According to DFT-PBEsol, the (100) surface of CaNiRuGe2 (I-4m2) (8.0 Å film) has a surface energy σ of 1.60 J/m2.
At the r2SCAN+SOC level, neutral antisite Ca on the Ba sublattice in ordered Ba₀.₅Ca₀.₅N₂ (C2) (cell size N_atoms = 24) shows a N(E) within ~0.4 eV of E_F of 0.473 states/eV per atom.
According to PET-OMat-S (machine-learned potential), ordered Mg₀.₂Cd₀.₄Hg₀.₄S(100) surface (I4̄m2) (t_film = 6.2 Å) has a surface energy σ of 0.34 J/m2.
According to DFT-r2SCAN, the (11-20) surface of NiCuAl2 (R3m) (4.1 Å film) has a mean NN distance of 2.422 angstrom, a separation of the film's two opposite outermost atomic planes of 2.940 angstrom and a shortest interatomic contact of 2.328 angstrom.
At the PET-OMat-S (machine-learned potential) level, Al substituting for C (site 1 of 2) in graphite (C) (P63/mmc) (1 in 48) (remark: doubtful: it includes the strain energy of another functional's geometry) shows a substitution energy of 7.32 eV.
At the DFT-HSE06 level, Zn-site Ga in ordered Hg₀.₅Zn₀.₅Se (I4̄2d) (1/8 substitution) shows a calculated max. energy gap near E_F of 0.789 eV and a calculated gap between the highest occupied and lowest unoccupied levels of 0.000 eV.
At the DFT-PBEsol level, neutral antisite Si on the Al sublattice in Zr₃CuAl₃Si₂ (P31m) (cell size N_atoms = 54) shows a N(E) within ~0.4 eV of E_F of 0.401 states/eV per atom.
At the PET-OMAD-S (machine-learned potential) level, CuAgIn₂Sn₂Se₈ (Imm2) shows a transverse sound velocity v_t of the polycrystalline aggregate of 1.775 km s⁻¹ and a Debye temperature Θ_D from the average sound velocity of 204.5 K.
According to DFT-PBEsol, Ti₅AlSn₂(100) surface (I4/mcm) (t_film = 10.5 Å) has a surface energy σ of 1.91 J/m2.
At the evGW0@PBEsol level, Te-site Se (8-fold site) in SrTe₂ (Pnma) (with 12.5% selenium) shows a calculated max. energy gap near E_F of 0.825 eV and a calculated gap between the highest occupied and lowest unoccupied levels of 0.825 eV.
At the BLYP level, TiNb2Sn (P42/mmc) (remark: doubtful: the average over energy may be far from the value at the Fermi level itself, and can even change the other way) shows a N(E) within ~0.4 eV of E_F of 1.263 states/eV per atom.
At the rVV10 level, 2H-VSe₂ shows a N(E) within ~0.2 eV of E_F of 0.399 states/eV per atom, a spin polarization P close to the Fermi level of -57.61 %, a maximum spin magnetic moment on a single atom of 0.923 μB, a magnetocrystalline anisotropy energy (positive for an easy axis) of -0.138 meV per atom, a magnetocrystalline anisotropy constant K (K > 0 for an easy axis) of -1.054 MJ/m³ and an atomic orbital magnetic moment (most magnetic element) of -0.001 μB.